Calculated properties

Compound  Space group  Case  Method  Remark  Result
HfC  Fm-3m  Ga migration by the interstitial mechanism  RPBE on r²SCAN geometries  not checked against measurements  migration barrier in all three dimensions 1.81 eV; solution energy at the highest saddle point, relative to bulk Ga 8.76 eV
HfO2  Pca21  N on O's site next to Sc on Hf's site, in its lowest form at each charge  DD-r²SCAN  the supercell may bias an open shell's anisotropy; not checked against measurements  lowest principal value of the elastic dipole tensor for q = +3, EF = E_VBM (positive = expansive) 2.2 eV; elastic dipole tensor, middle principal component, q = +3, EF at VBM, positive if the defect expands the lattice 10.4 eV; P_max(q = +3, EF = E_VBM), largest eigenvalue of the elastic dipole tensor (positive = expansion) 17.2 eV
amorphous In-Ga-Zn-O (In:Ga:Zn = 2:1:3)  -  O atom (bonded to 1 In and 2 Ga; 3.27 Å from the defect) at interstitial H (charge -1; as a hydroxyl; nearest metals Zn at 2.4 Å, Ga at 2.4 Å, Zn at 2.4 Å, Zn at 2.7 Å and Ga at 3.1 Å)  LAK on r²SCAN geometries  such values missed their lab check; a learned potential made the glass; it may ionize in a larger cell; metals trap two of the electrons, and in HSE06 such forms are almost never as stable as charge +1  ¹⁷O quadrupole coupling constant (C_Q) 4.39 MHz
reaction IrF6* → IrF5* + F* on Si-terminated IrSi(011) (axes b < a < c) precovered with 3.8 N(CH3)2 per nm²  -  1.57 nm² surface supercell  optB88-vdW//rev-vdW-DF2  the same calculation in rev-vdW-DF2 missed its lab check on clean surfaces' barriers; the layer rearranges into a higher form than its reference, and a lower one may exist; any barrier to entering the layer is left out  transition-state level on the energy profile, with the gas-phase reactant as zero -4.74 eV
HF-mediated Si–N bond cleavage in the Si(NH₂)₂(OH)-NHSiH₃ cluster model of SiN_x in water  -  4 additional explicit H₂O, etchant at 1 mol L⁻¹, associative reaction path  LC-ωPBE-D3(BJ)/SMD//B3LYP-D4  this method missed its lab check; probably overstates the barrier, as another protonated group would leave first; ωB97M-V's Si-N barriers are far below those from measured etch rates  activation free energy at 25 °C (largest rise from the reactants or any earlier minimum) 51.5 kJ/mol; common logarithm of the transition-state theory (TST) rate per bond per second in 1 molar etchant at 25 °C 3.8
isolated V adatom on Cu(110)  -  -  transition-state theory on RPBE with r²SCAN+rVV10's prefactor  the same calculation in r2SCAN+rVV10 missed its lab check on barriers; the adatom is metastable, as it's lower once it enters or rearranges the surface  single-path hopping rate in the second most favorable direction at 25 °C 2.9e-10 s⁻¹; single-path hopping rate in the second most favorable direction at 100 °C 8.5e-06 s⁻¹; single-path hopping rate in the second most favorable direction at 250 °C 1.0 s⁻¹; single-path hopping rate in the second most favorable direction at 400 °C 680 s⁻¹
aqueous SiH₂F-GeH₃ + OH⁻ reaction (Si–Ge cleavage, SiGe cluster model)  -  3 additional explicit H₂O, etchant at 1 mol L⁻¹, associative reaction path  LC-ωPBE-D3(BJ)/SMD//B3LYP-D4  this method missed its lab check; rough, as its top isn't a saddle; ωB97M-V's barriers for Ge and SiGe are far above those from measured etch rates  activation free energy at 25 °C (largest rise from the reactants or any earlier minimum) 31.9 kJ/mol; common logarithm of the transition-state theory (TST) rate per bond per second in 1 molar etchant at 25 °C 7.2
triniobium aluminide  Pm3̄n  -  RPBE on rescaled r²SCAN geometries  -  bulk DOS at the Fermi level 1.91 states/(eV atom)
cubic diamond (carbon)  -  complex of a substitutional Al impurity and a substitutional Al impurity (Al_C–Al_C), charge +1, spin 1/2, about Cs symmetry, nucleus: C with 3 C at 1.49 to 1.63 Å and 2 Al at 1.79 to 2.26 Å, 4.17 Å from the atom with the most spin  HSE06  -  principal ¹³C hyperfine coupling constant of smallest magnitude 4.55 MHz; ¹³C hyperfine tensor eigenvalue with the second-largest absolute value 4.86 MHz; largest-magnitude principal value of the ¹³C hyperfine tensor 17.6 MHz; part of the ¹³C hyperfine constant a_iso due to core-electron spin polarization -4.88 MHz
Ru(OH)* + H* → Ru* + H₂O* on RuAl(110) (mixed Al/Ru termination)  -  -  harmonic transition-state theory on r²SCAN+rVV10//rev-vdW-DF2  the same calculation in rev-vdW-DF2 missed its lab check on barriers; the saddle is only one stage's, and another may be higher; DFT didn't follow the whole path; the slab's lower magnetic state isn't used  log10 of the forward rate constant in site⁻¹ s⁻¹ at 200 °C and unit coverages -3.8; log10 of the forward rate constant in site⁻¹ s⁻¹ at 300 °C and unit coverages -1.0; log10 of the forward rate constant in site⁻¹ s⁻¹ at 400 °C and unit coverages 0.9; log10 of the reverse rate coefficient in s⁻¹ per surface site at 300 °C, for unit coverages of the reacting species 9.1
4H-silicon carbide  -  complex of a F interstitial defect and Mg on the Si site (Fᵢ–Mg_Si), 4H polytype, charge -1, C1 but nearly Cs symmetry, atom: the defect's F, with 1 C and 1 Mg as neighbours  r2SCAN  the structure changed as it relaxed; further local modes may be missing  ∠C–F–Mg 152 °
H_fcc/Ru(0001) at θ_H = 1  -  Hf atom (in C12H33HfN4, which has no bond to the surface; bonded to 4 N) of reacted Hf(NEtMe)4 (turned into C12H33HfN4 (with H from the slab, with no bond to the surface)), surface coverage 0.63 nm⁻²  RPBE ΔSCF on r²SCAN+rVV10 geometries  its lab check passed, but had no case like this; its calibration, in a metal, may not carry over; other products may be lower; a charge-transfer final state, so the main line may lie higher; less sure for a transition metal in a compound  Hf 4f7/2 binding energy (referenced to the Fermi level, calibrated to one measured line) 16.11 eV
near-interface Ga dangling bond (3 × N back bonds) with OH added, SiO₂ on polar GaN faces  -  0.6 Å from the SiO₂/Ga-face GaN(0001) interface (interface 1), on the GaN side  r2SCAN  one site in one model; one charge is only metastable; a lower structure may be missing; the passivant also bonds to other atoms; its depth differs with its charge; the same calculation in HSE06 missed its lab check  Et − Ev (+2/+1), GaN -0.79 eV; Et − Ev (+2/0), GaN -0.64 eV
reaction W(CH3)6* → W(CH3)5* + CH3* on Si-terminated tetragonal WSi2(112) precovered with 4.8 CH3 per nm²  -  1.24 nm² surface supercell  RPBE//rev-vdW-DF2  the layer rearranges into a higher form than its reference, and a lower one may exist  transition-state level on the energy profile, with the gas-phase reactant as zero 2.15 eV; transition-state energy relative to that on the clean surface, both referenced to the gas phase 1.73 eV
bare Ta(110)  -  N atom (in C2H6N; bonded to 2 C, and to 2 Ta of the surface) of the adsorbed product of the step Hf(NMe2)4 → Hf(NMe2)3* + NMe2*, coverage 0.81 per nm²  r²SCAN ΔSCF on r²SCAN+rVV10 geometries  its lab check passed, but had no case like this; the product may have lower forms  N 1s binding energy (referenced to the Fermi level, calibrated to one measured line) 398.59 eV
hydrogenated amorphous silicon carbonitride (a-SiCN:H, 21 at.% H, Si₄₆N₃₂C₂₆H₂₈ cell)  -  reaction Si-N + H2 → Si-H + H-N of one molecule with one Si-N bond, N bound to 3 Si is displaced from Si with 2 N and 2 C ligands, at a single representative 1.74 Å bond forming Si–N–Si angles of 90° and 129°  r²SCAN+rVV10  not checked against measurements; the glass is a bond-switching model; this glass's gap and easiest reactions may be those of defects  encounter complex energy relative to the infinitely separated molecule and glass 1.56 eV
amorphous In-Ga oxide (In:Ga = 1:2)  -  48 Ga atoms, defect-free, quenched sample 3  r2SCAN  such values missed their lab check; a learned potential made the glass  site-averaged absolute value of C_Q for ⁷¹Ga (all Ga sites) 17.0 MHz; magnitude of the ⁷¹Ga quadrupole coupling constant C_Q averaged over the 26 atoms with 4 O nearest neighbors 17.4 MHz; magnitude of the ⁷¹Ga quadrupole coupling constant C_Q averaged over the 18 atoms with 5 O nearest neighbors 17.4 MHz; magnitude of the ⁷¹Ga quadrupole coupling constant C_Q averaged over the 4 atoms with 6 O nearest neighbors 11.9 MHz
bare wurtzite ZnO(101̄0) surface  -  reacted Si2H6 (split into H4Si2 (on O and Zn) and 2 × H (on Zn)), surface coverage 0.75 nm⁻²  r²SCAN on r²SCAN+rVV10 geometries  other products may be lower  adsorbate-induced VL shift vs. the surface before adsorption -0.06 eV
reaction HfNCl* + H* → HfN* + HCl* on Hf/N-terminated HfN(100)  -  -  r²SCAN+rVV10//rev-vdW-DF2  the same calculation in rev-vdW-DF2 missed its lab check; freeing the products takes more than this barrier; the path's real top is probably higher; only an estimate, as no saddle converged; a reactant or product has no intact minimum  transition-state energy relative to the separately adsorbed reactants 3.37 eV
one Sc atom on substrate-free monolayer 1H-WS₂ with a W-centred vacancy including three of its first-shell S atoms (cut from the top face)  -  -  HSE06+rVV10 on r²SCAN+rVV10 geometries  the same calculation in r2SCAN+rVV10 missed its lab check  binding energy at the most stable site, relative to the free atom (positive = bound) 6.33 eV; penetration transition-state energy vs. free atom -6.07 eV; ΔE_min (ref. adatom on pristine sheet) -4.89 eV; relative energy of the pass-through transition state (zero: adatom on pristine sheet) -4.64 eV
rutile germanium dioxide  -  Hg on the Ge site (Hg_Ge), charge -1, spin 1/2, about D2h symmetry  PBEsol on HSE06 geometries  -  net spin magnetization summed over all Ge sites 0.00 electrons; net spin magnetization summed over all Hg sites 0.28 electrons; net spin magnetization summed over all O sites 0.72 electrons
the second transition state in the aqueous cleavage of the Si-N bond of SiF3-NHSiH3 (a cluster model of silicon nitride) by H3PO4  -  2 further explicit waters, etchant at 1 mol/L, associative path; at this point: H transfer  B3LYP-D4/C-PCM  -  Si-N bond distance (bond to the leaving group) 1.781 angstrom; abs(ν_imag) 697 cm^-1
β-ZrF4(100) with one added ZrF4 unit  -  reaction Zr(OH)4* → Zr(OH)4(g) at the added Zr atom (originally bonded to 6 F), 1.54 nm² cell  HSE06-D3(BJ)//r²SCAN+rVV10  not checked against measurements  energy required for desorption of the etch product 2.84 eV
disilicon dinitride oxide  Cmc2₁  complex of C on the N site and C on the N site (C_N–C_N), charge 0, spin 1, about C1 symmetry, nucleus: Si with 1 O at 1.62 Å, 2 N at 1.72 to 1.73 Å and 1 C at 1.80 Å, 4.15 Å from the atom with the most spin  HSE06  the isotropic part lacks core polarization  weakest principal silicon-29 hyperfine coupling 16.3 MHz; intermediate-magnitude principal value of the ²⁹Si hyperfine tensor 17.9 MHz; ²⁹Si A-tensor eigenvalue of greatest magnitude 18.5 MHz
h-BN  P63/mmc  Al on B's site next to N on B's site, at the measured lattice, charge -1, spin 1/2, about C1 symmetry, nucleus: N with 3 B at 1.43 to 1.48 Å, 1.48 Å from the atom with the most spin, the lower in isotropic coupling's size of 2 such  HSE06  this charge is never the stable one; a lower, rearranged state exists  ¹⁴N HFC principal value Aii (lowest in magnitude) 7.56 MHz; nitrogen-14 hyperfine interaction tensor eigenvalue with the middle absolute value 7.84 MHz; A(¹⁴N) principal value (largest in magnitude) 14.2 MHz; part of the ¹⁴N hyperfine constant a_iso due to core-electron spin polarization -1.67 MHz
rutile TiO2  P42/mnm  Pd on Ti's site, net spin 1 μB at charge +1 and 0 μB at charge 0  HSE06  the same atoms are lower as another defect; depends on the cell's size  generalized coordinate change ΔQ, charge states +1/0 2.97 amu^½ Å; max. atomic displacement, +1/0 0.21 angstrom
reaction Pt(CH3)3(Cp)* → Pt(CH3)2(Cp)* + CH3* on Si-terminated PtSi(011) (axes b < a < c) precovered with 5.7 I per nm²  -  1.58 nm² surface supercell  harmonic transition-state theory on RPBE//rev-vdW-DF2  the surface itself rearranges; may be too fast, as any rise to the separated fragments isn't counted; the reactant is unbound in this method, so this means little  log10 of the forward rate constant in s⁻¹ at 200 °C -11.0; log10 of the forward rate constant in s⁻¹ at 300 °C -6.9; log10 of the forward rate constant in s⁻¹ at 400 °C -4.0
near-interface oxygen vacancy in a-La₂O₃/a-HfO₂  -  2.3 Å from interface 1 in a-La₂O₃, coordinated by 4 La  HSE06  one site in one model; a metastable level; the glass itself may hold the carrier; includes a wider rearrangement of the stack; a lower structure may be missing; this method missed its lab check  (+2/+1) charge transition level above the VBM of amorphous La₂O₃ 3.84 eV; separation between the amorphous La₂O₃ conduction-band edge and the +2/+1 trap level, EC − Et 0.88 eV; (+2/+1) charge transition level above the VBM of amorphous HfO₂ 4.53 eV; separation between the amorphous HfO₂ conduction-band edge and the +2/+1 trap level, EC − Et 1.02 eV
amorphous In-Ga-Zn-O (In:Ga:Zn = 2:1:2)  -  O atom (bonded to 1 In and 2 Zn; 2.99 Å from the defect) at an O vacancy (charge 0; the missing O was bonded to 2 In and 1 Zn; nearest metals In at 1.9 Å, Zn at 2.3 Å, Zn at 2.6 Å, In at 2.7 Å and Zn at 3.2 Å)  r2SCAN  such values missed their lab check; a learned potential made the glass; it may ionize in a larger cell  ¹⁷O quadrupole coupling constant (C_Q) 5.27 MHz; EFG tensor asymmetry 0.46
amorphous In-Ga-Zn oxide (In:Ga:Zn = 3:1:1)  -  In atom (bonded to 5 O and 1 H; to 6 O without the defect; 2.29 Å from the defect) at interstitial H (charge -1; as H on metal; nearest metals In at 1.8 Å, In at 2.3 Å, In at 2.7 Å, In at 3.0 Å and Ga at 3.2 Å)  LAK on r²SCAN geometries  such values missed their lab check, which had only other elements; a learned potential made the glass; usually not the lowest form at this charge  QCC C_Q for In-115 264 MHz
a-Ga-Zn-O (cation ratio Ga:Zn = 5:1)  -  O atom (bonded to 3 Ga; 2.62 Å from the defect) at interstitial H (charge -1; as a hydroxyl; nearest metals Zn at 2.5 Å, Ga at 2.5 Å, Zn at 2.6 Å, Ga at 2.8 Å and Ga at 3.0 Å)  r2SCAN  not checked against measurements; a learned potential made the glass; metals trap two of the electrons; without the cell's charged background, about 0.2 eV higher per unit of positive charge; with the core hole its sign may differ  initial-state O 1s core-level binding energy shift relative to the O average in the defect-free film -0.50 eV; O 1s binding energy shift in the initial-state approximation, relative to the same atom without the defect -0.03 eV
encounter complex in the gas-phase protolytic reaction of Nb(CH₃O)₅ with HCl yielding Nb(CH₃O)₄Cl and CH₃OH  -  singlet state  ωB97X-D3(BJ)  -  Nb–O separation for the bond that undergoes scission in the reaction 1.96 angstrom; niobium-oxygen bond order from Mayer analysis for the bond that the reaction breaks 0.73; H–Cl separation for the bond that undergoes scission in the reaction 1.32 angstrom; hydrogen-chlorine bond order from Mayer analysis for the bond that the reaction breaks 0.89; Nb–Cl separation for the bond created by the reaction 4.06 angstrom; Mayer bond order (MBO) of the Nb–Cl bond created during the reaction 0.05